{"compound": "gas-phase reaction NiBr2 → NiBr + Br", "method": "ωB97M(2)//PBE0-D3(BJ)", "bond dissociation enthalpy at 298 K [kJ mol⁻¹]": 289.6}
{"compound": "CuAl2", "space_group": "I4/mcm", "system": "S trapped at a vacancy of Al, S next to 4 Al and 2 Cu, including the vacancy's formation, S taken from S2 gas, removed Al referred to the pure element", "method": "RPBE on rescaled r2SCAN geometries", "remark": "not checked against measurements", "solution energy without ZPE correction [eV]": 0.06, "impurity solution energy after r2SCAN zero-point correction [eV]": 0.08}
{"compound": "amorphous InGaZnO4 quenched at 270 K/ps", "system": "Ga atom (bonded to 4 O; 3.50 Å from the defect) at an O vacancy (charge +2; the missing O was bonded to 2 In and 1 Zn; nearest metals Zn at 2.0 Å, In at 2.0 Å, In at 2.6 Å, Ga at 3.1 Å and Ga at 3.2 Å)", "method": "r2SCAN", "remark": "not checked against measurements; a learned potential made the glass; without the cell's charged background, about 0.2 eV higher per unit of positive charge; with the core hole its sign may differ", "initial-state contribution to the Ga 1s binding energy shift from the average over Ga atoms in the defect-free film [eV]": -0.03, "Ga 1s binding energy shift in the initial-state approximation, relative to the same atom without the defect [eV]": 0.06}
{"compound": "4H-SiC", "space_group": "P63mc", "system": "F on C's site next to a vacancy of Si, 4H polytype, charge +1, spin 1, on the hexagonal site of Si and the quasi-cubic site of C, about Cs symmetry, nucleus: Si with 4 C at 1.83 to 1.91 Å, 1.83 Å from the atom with the most spin, mean of 2 alike, the lower in isotropic coupling's size of 2 such", "method": "DD-PBE0 on HSE06 geometries", "remark": "the isotropic part lacks core polarization", "A_iso(²⁹Si) [MHz]": 11.0, "²⁹Si anisotropic HFCC A_aniso (A∥ = A_iso + 2A_aniso) [MHz]": -0.30}
{"compound": "gaseous CoHCl(CO)2(NO)", "method": "ωB97X-D3(BJ)", "remark": "spin-contaminated", "μ_tot [D]": 3.93}
{"compound": "gaseous MoMe", "system": "name: methylmolybdenum", "method": "ωB97M-V//ωB97X-D3(BJ)", "contribution of molybdenum 5s atomic orbitals to the molecular orbital holding the excess electron in the relaxed anion [%]": 82, "contribution of molybdenum 4d atomic orbitals to the molecular orbital holding the excess electron in the relaxed anion [%]": 5, "portion of the geometry-optimised anion's extra-electron orbital falling outside the shells occupied in the free atoms [%]": 12, "r_rms of the extra electron's orbital in the relaxed anion [Å]": 3.0}
{"compound": "Y-doped rutile TiO2 with 2 Y replacing Ti and 1 O vacancy per 8 formula units", "system": "most stable of the arrangements considered, (110) epilayer, +2% equibiaxial strain, symmetry Imm2", "method": "r2SCAN+rVV10", "remark": "not checked against measurements; for one orientation of the dopants", "ECoN(Y)": 6, "maximum Y displacement from the ideal position [Å]": 0.12, "maximum O displacement from the ideal position [Å]": 0.25}
{"compound": "clean (0001) face of Al2O3 in the alpha phase", "system": "surface Al atom (bonded to 3 O, and to O of the adsorbate; 0.4 Å above the adsorbate-free surface's top heavy atom) beside adsorbed atomic O, adsorbed at an areal density of 0.73/nm²", "method": "r2SCAN ΔSCF on r2SCAN+rVV10 geometries", "Al 2p3/2 BE shift from the substrate signal [eV]": 0.26, "initial-state Al 2p3/2 chemical shift referenced to the substrate signal [eV]": -0.24, "final-state contribution to the Al 2p3/2 core-level shift relative to the substrate peak [eV]": 0.50}
{"compound": "gaseous GeHCl", "system": "name: chlorogermylene", "method": "ωB97M-V//ωB97X-D3(BJ)", "contribution of germanium 4p atomic orbitals to the molecular orbital holding the excess electron in the relaxed anion [%]": 92, "contribution of chlorine 3p atomic orbitals to the molecular orbital holding the excess electron in the relaxed anion [%]": 6, "r_rms of the extra electron's orbital in the relaxed anion [Å]": 2.0}
{"compound": "gaseous CHF2CF2CH2F", "system": "name: 1,1,2,2,3-pentafluoropropane", "method": "ωB97M-V//ωB97X-D3(BJ)", "energy change of the cation on relaxation from the neutral geometry [eV]": -1.06}
{"compound": "amorphous In-Ga-Zn oxide (In:Ga:Zn = 5:1:3)", "system": "In atom (bonded to 5 O; 3.83 Å from the defect) at an O vacancy (charge 0; the missing O was bonded to 3 In and 1 Zn; nearest metals Zn at 1.6 Å, In at 2.0 Å, In at 2.2 Å, In at 2.4 Å and In at 3.6 Å)", "method": "r2SCAN", "remark": "not checked against measurements; a learned potential made the glass; it may ionize in a larger cell; with the core hole its sign may differ", "initial-state contribution to the In 1s binding energy shift from the average over In atoms in the defect-free film [eV]": 0.01, "In 1s binding energy shift in the initial-state approximation, relative to the same atom without the defect [eV]": -0.05}
{"compound": "amorphous In2O3", "system": "O atom (bonded to 4 In; 3.69 Å from the defect) at an O vacancy holding two H (charge +2; as one H on metal and a hydroxyl; the missing O was bonded to 4 In; nearest metals In at 1.9 Å, In at 2.2 Å, In at 2.3 Å, In at 2.5 Å and In at 3.7 Å)", "method": "r2SCAN", "remark": "such values missed their lab check; a learned potential made the glass", "C_Q(¹⁷O) [MHz]": 2.38, "η_Q": 0.50}
{"compound": "In-Ga-Zn oxide (amorphous, 4:1:1 metal atomic ratio)", "system": "O atom (of a hydroxyl; neighbours Zn at 1.99 Å (which has 5 O), Ga at 2.07 Å (5 O), In at 2.24 Å (6 O); H at 1.025 Å; 1.03 Å from the defect) at interstitial H (charge +1; as a hydroxyl; nearest metals Zn at 2.3 Å, In at 2.6 Å, Ga at 2.7 Å, In at 2.7 Å and In at 2.9 Å), broadening of 1 eV, energy axis shifted so the ZnO peak matches experiment", "method": "r2SCAN with half a core hole", "remark": "not checked against measurements; a learned potential made the glass; includes a lasting rearrangement of the glass", "O K-edge XAS peak cross-section (1st of 3 peaks) [Mb]": 0.62, "O K-edge absorption cross section at the 2nd of 3 peaks [Mb]": 0.65, "oxygen K-edge X-ray absorption cross section at peak 3 of 3 [Mb]": 1.94}
{"compound": "quartz (SiO2)", "space_group": "P3221, no. 154", "system": "C incorporated on the Si sublattice", "method": "r2SCAN with HSE06 band edges + a polaron self-interaction correction", "remark": "such peaks were too low in GaN", "vertical emission energy for radiative electron capture by the +1 state [eV]": 3.02}
{"compound": "cod adsorbed on Rh(111)", "system": "cod: 1,5-cyclooctadiene", "method": "rev-vdW-DF2", "remark": "this method missed its lab check on binding energies", "Gibbs free energy change on adsorption (harmonic) at 200 °C and 10 Pa [eV]": -0.69, "Gibbs free energy change on adsorption (harmonic) at 300 °C and 10 Pa [eV]": -0.39, "Gibbs free energy change on adsorption (harmonic) at 400 °C and 10 Pa [eV]": -0.10}
{"compound": "amorphous In-Ga oxide (In:Ga = 1:2)", "system": "O atom (bonded to 1 In and 2 Ga; 2.88 Å from the defect) at interstitial H (charge -1; as H on metal; nearest metals In at 1.8 Å, Ga at 2.1 Å, Ga at 3.1 Å, Ga at 3.4 Å and Ga at 3.7 Å)", "method": "HSE06 on r2SCAN geometries", "remark": "such values missed their lab check; a learned potential made the glass; usually not the lowest form at this charge", "C_Q(¹⁷O) [MHz]": 5.67}
{"compound": "amorphous HfO2 with 6.7 OH/nm²", "system": "tetrakis(dimethylamido)hafnium adsorbed on a full inhibitor layer of trimethoxy(propyl)silane (bound by Si(nPr)(OMe)3 + H* → SiC5H13O2* + CH4O; 2.5 per nm²), supercell area of 1.19 nm²", "method": "HSE06-D3(BJ)//r2SCAN+rVV10", "remark": "not checked against measurements; one patch of a glass that a learned potential made", "adsorption energy for molecular (undissociated) adsorption, negative if favourable [eV]": -0.70}
{"compound": "a free-standing (100) film of 6 cation layers cut from antipolar orthorhombic (Pbca) Hf0.5Zr0.5O2", "system": "indexed on a 10.0 × 5.2 × 5.1 Å cell, Hf and Zr in alternate planes, with 1 × (O replaced by NH) on each face per 27 Å² cell", "method": "r2SCAN+rVV10", "remark": "not checked against measurements", "average metal–NH bond length of surface μ_2-NH [Å]": 2.15, "mean Bader charge of surface μ_2-NH [e]": -1.17, "mean bond distance from surface O to its 2 nearest-neighbor cations [Å]": 2.03, "average Bader charge of surface O_2c [e]": -1.28, "mean bond distance from surface O to its 3 nearest-neighbor cations [Å]": 2.10, "average Bader charge of surface O_3c [e]": -1.33}
{"compound": "Si nitride Si-N bond cleavage by OH⁻ (Si(NH2)2F-NH2 cluster, aqueous phase)", "system": "3 additional explicit water molecules, 1 M etchant, associative mechanism", "method": "LC-ωPBE-D3(BJ)/SMD//B3LYP-D4", "remark": "this method missed its lab check; ωB97M-V's Si-N barriers are far below those from measured etch rates", "Δ‡G at 25 °C (greatest increase from the reactants or any preceding local minimum) [kJ mol⁻¹]": 70.9, "log10 k (Eyring, per bond, k in s⁻¹, 25 °C, 1 M etchant)": 0.4}
{"compound": "TiB2", "space_group": "P6/mmm", "system": "H migration by the interstitial mechanism, no tunneling, in the slowest direction, along [001]", "method": "RPBE + harmonic transition-state theory on rescaled r2SCAN geometries and vibrations", "remark": "not checked against measurements", "log10 of the diffusion coefficient in m²/s at 100 °C": -26.3, "log10 of the diffusion coefficient in m²/s at 400 °C": -17.2, "log10 of the diffusion coefficient in m²/s at 800 °C": -12.9, "apparent activation energy of the diffusion coefficient at 400 °C [eV]": 1.51, "common logarithm of the diffusion frequency factor D₀ in m²/s at 400 °C": -5.8}
{"compound": "diamond cubic Si", "space_group": "Fd-3m", "system": "interstitial F, charge -1, no free-carrier scattering, 1e20 defects/cm³", "method": "HSE06 (partly with r2SCAN force constants) + T-matrix and Boltzmann transport", "remark": "the same calculation in r2SCAN missed its lab check on dopants that give free carriers", "decrease in the lattice contribution to the thermal conductivity at 300 K [%]": 36, "excess thermal resistivity at 300 K [m K/kW]": 3.2}
{"compound": "O-covered Ir(111) (0.25 ML, fcc sites, 2×2)", "system": "surface Ir atom (bonded to 9 Ir, and to N of the adsorbate; 1.2 Å below the adsorbate-free surface's top heavy atom) beside intact adsorbed benzotriazole, adsorbed at an areal density of 0.98/nm²", "method": "r2SCAN on r2SCAN+rVV10 geometries", "Ir Bader charge (ground state) [e]": 0.15, "Bader charge of Ir with the core hole (hole charge included) [e]": -0.02}
{"compound": "bare Cu(111)", "system": "ordered monolayer of the phosphonic acid C4H11O3P (R-PO(OH)2 → RPO3* + H2, R = butyl)", "method": "r2SCAN+rVV10 on rev-vdW-DF2 geometries", "remark": "this kind of calculation missed its lab check; at one density or more, includes a rearrangement of the surface; at one density or more, without spin, though the layer may be magnetic", "molecular areal density of lowest energy per molecule (candidates 3.64, 4.55 and 5.21) [molecules/nm²]": 4.55}
{"compound": "amorphous In-Ga-Zn oxide (In:Ga:Zn = 1:1:4)", "system": "O atom (bonded to 2 In, 1 Ga and 1 Zn; 3.07 Å from the defect) at interstitial H (charge -1; as a hydroxyl; nearest metals Ga at 2.5 Å, Zn at 2.7 Å, In at 2.8 Å, Ga at 3.4 Å and Zn at 3.6 Å)", "method": "r2SCAN", "remark": "not checked against measurements; a learned potential made the glass; metals trap two of the electrons, and in HSE06 such forms are almost never as stable as charge +1; includes a lasting rearrangement of the glass; without the cell's charged background, about 0.2 eV higher per unit of positive charge; with the core hole its sign may differ", "initial-state contribution to the O 1s binding energy shift from the average over O atoms in the defect-free film [eV]": 0.36, "O 1s binding energy shift in the initial-state approximation, relative to the same atom without the defect [eV]": 0.55}